First-principles data

| Formula | Space group | Theory | Volume [Å3/atom] |
|---|---|---|---|
| Cu₅O(PO₄)₃ | P2₁/m | r²SCAN | 11.6 |